Calculated properties

Nb4InGaB2 (P-6m2)
functional: r2SCAN
electronic DOS in a window of about ±0.4 eV centered on the Fermi energy: 0.313 states/eV per atom